Simulation summary

Calculations on the gas-phase dissociation SnH3Et⁻ → SnH2Et + H⁻ with ωB97M-V//ωB97X-D3(BJ) (remark: not checked against measurements; the ion is at best metastable) yield a fragmentation energy at 0 K of 1.85 eV.
Calculations on 4H-SiC(0001), with one H on each top Si atom, after adsorbing 1.0 HCl per nm² (0.98 nm² cell) with HSE06//r²SCAN+rVV10 (remark: a rebuilt layer, which a real surface needn't reach; on the hexagonally stacked one of this polytype's two terraces; r2SCAN+rVV10 missed its lab check on level shifts) yield an energy of the highest occupied electronic state in the slab's upper half, with the vacuum level at zero of -6.89 eV and a vacuum-referenced CBM projected on the upper half of the slab of -3.25 eV.
Calculations on an adsorbed Si atom on C49 TiSi2(010) with Si termination (bulk-terminated, minimum-surface-energy termination) with PBEsol (remark: the same calculation in r2SCAN missed its lab check on pure metals' adatoms; this ideal face wouldn't be stable in equilibrium) yield an energy barrier to migration parallel to [100] of 0.81 eV, an energy barrier for migration parallel to [100] from the lowest metastable minimum on the path of 0.22 eV, a migration barrier perpendicular to [100] of 0.93 eV and a diffusion barrier across [100] measured from the lowest-energy metastable state on the pathway of 0.34 eV.
With r²SCAN ΔSCF, we obtain for an In atom (neighbours O at 2.05, 2.08, 2.16, 2.17 and 2.28 Å; nearest metal Zn at 3.07 Å; 2.37 Å from the defect) at interstitial H (charge +1; as a hydroxyl; nearest metals In at 2.4 Å, In at 2.7 Å, In at 2.8 Å, In at 2.9 Å and In at 3.3 Å) in amorphous In-Zn oxide (In:Zn = 2:1) (remark: not checked against measurements; a learned potential made the glass; without the cell's charged background, about 0.2 eV higher per unit of positive charge) an In 3d XPS binding energy shift vs. the mean over In atoms in the defect-free film of 0.18 eV.
With LC-ωPBE-D3(BJ)/SMD//B3LYP-D4 with no outer waters, we obtain for the aqueous conversion of [Sb(C5H7O2)(OH)2] (seesaw, singlet, ligand bound by 2 carbonyl O) to [Sb(C5H8O2)(OH)3] (seesaw, singlet, ligand bound by 1 carbonyl O, protonated at carbonyl O) (balanced by liquid water; ligand, in any protonation state: acetylacetonate) (remark: not checked against measurements) a change in standard Gibbs free energy at 25 °C of 13.6 kJ/mol.
With PBEsol, we obtain for wurtzite-type AlN with In substituting 16.7% of the cations in c-axis-oriented columns (Al40In8N48 periodic cell, no epitaxial constraint, relaxed lattice) a stiffened longitudinal acoustic velocity along c of 9.32 km s⁻¹.
Calculations on the reaction MoOF4 → MoOF3* + F* at a full inhibitor layer of butanethiol (bound by BuSH → C4H9S* + ½ H2; 5.6 per nm²), less one molecule per cell, on pristine TiN(100) (1.78 nm² periodic slab, gas held at 10 Pa) with transition-state theory on optB88-vdW//r²SCAN+rVV10 (remark: not checked against measurements; from a constrained structure, not a true saddle; the inhibitors move aside, over an unknown barrier; the reference layer relaxed to a lower form; the top may be a constrained point on the way into the layer; with estimated vibrations) yield a lg(k_rev/s⁻¹), T = 400 °C of 5.0.
Calculations on an O atom (bonded to 2 In, 1 Ga and 1 Zn; to 2 In and 1 Ga without the defect; 3.88 Å from the defect) at an O vacancy (charge 0; the missing O was bonded to 1 In, 1 Ga and 1 Zn; nearest metals Ga at 1.5 Å, In at 1.7 Å, Zn at 2.0 Å, Ga at 3.1 Å and Zn at 3.5 Å) in amorphous oxide with a metal composition of In:Ga:Zn = 2:1:1 with LAK on r²SCAN geometries (remark: such values missed their lab check; a learned potential made the glass) yield a ¹⁷O quadrupole coupling C_Q (eQV_zz/h) of 3.70 MHz.
Calculations on the gas-phase dissociative electron attachment e⁻ + SnH2Ph → SnH2⁻ + Ph with r²SCAN-D4//ωB97X-D3(BJ) (remark: not checked against measurements) yield a thermochemical reaction threshold ΔE(0 K) of 0.77 eV.
With LDA, we obtain for 4-layer WSe2 with AbA BcB CaC AbA stacking (registry given bottom first, anions in caps, applied Ez = D/ε0 with z pointing up, frozen ions) (remark: not checked against measurements) an out-of-plane electronic polarizability per unit area divided by ε_0 (slope of potential step vs. field) of 22.50 angstrom.
Calculations on a free-standing (001) film of 2 cation layers cut from tetragonal (P42/nmc) HfO2 (indexed on a 3.6 × 3.6 × 5.2 Å cell, with 2 × (O replaced by 2 F) on each face per 25 Å² cell) with PBEsol on r²SCAN+rVV10 geometries (remark: not checked against measurements; the film left that phase as it relaxed, and what it became depends on the search) yield a surface excess energy per unit area, averaged over the top and bottom surfaces and referenced to the crystal and free HF and H2O at 0 K of -1.296 J m⁻², an energy measured from bulk monoclinic (P21/c) and reservoirs of free HF and H2O at 0 K of -893.7 meV per cation and an absolute electrostatic potential energy difference between the vacuum regions on either side of the slab of 0.00 eV.
With ωB97M-V//ωB97X-D3(BJ), we obtain for electron-impact ion-pair formation from gas-phase TeH(NCO) giving Te(NCO)⁺ and H⁻ (remark: not checked against measurements) a thermochemical reaction threshold ΔE(0 K) of 10.52 eV.
With rev-vdW-DF2, we obtain for PF* dissociation to F* and P* on the Ir(111) surface (remark: this method missed its lab check) a forward activation barrier from the adsorbed reactant of 0.99 eV.
With rev-vdW-DF2, we obtain for the band of the O-H stretch of weakly hydrogen-bonded OH bonded to Si (2 modes per cell) at the reacting site before the step O-H* + HfCl4 → O-HfCl3* + HCl on α-cristobalite SiO2(101) with a single-silanol density of 4.9 nm⁻² (1.6 nm² surface cell) (remark: such values missed their lab check in r2SCAN+rVV10) an intensity-weighted band centre (harmonic) of 3539 cm^-1.
Calculations on an O atom (bonded to 1 In, 2 Ga and 1 Zn; 3.83 Å from the defect) at an O vacancy holding one H (charge -1; as H on metal; the missing O was bonded to 1 In, 1 Ga and 1 Zn; nearest metals In at 1.8 Å, Zn at 1.9 Å, Ga at 2.1 Å, In at 2.7 Å and In at 3.5 Å) in amorphous InGaZnO4 with HSE06 on r²SCAN geometries (remark: such values missed their lab check; a learned potential made the glass; it may ionize in a larger cell; metals trap two of the electrons, and in HSE06 such forms are almost never as stable as charge +1) yield a ¹⁷O quadrupole coupling C_Q (eQV_zz/h) of -3.21 MHz.
With RPBE//rev-vdW-DF2, we obtain for SiCl3(ads) → SiCl2(ads) + Cl(ads) on Si-terminated NiSi2(111) a forward activation barrier from the adsorbed reactant of 1.05 eV.